Q: What does PBEsol give for Sn<sub>Al</sub> (site 3 of 5) in Ba<sub>2</sub>Al<sub>7</sub>Ge (space group P-4m2, tetragonal) (1 out of 28)?
A: The ΔE<sub>sub</sub> is -0.23 eV.

Q: What does PBEsol give for a Sc<sub>4</sub>RhPd<sub>2</sub>Ga(10-10) slab (space group R-3m, rhombohedral) (thickness t = 4.0 Å)?
A: The work function φ is 3.32 eV.

Q: What does PET-MAD-S 1.6 (machine-learned potential) give for LiTaIrAl (space group F-43m)?
A: The lowest q = 0 optical phonon frequency ν<sub>opt</sub> (minus sign if imaginary) is 171.0 1/cm.

Task: estimate the PBEsol result for InGa2As2Sb (space group Imm2).
Answer: cell volume per atom 26.4 Å³ per atom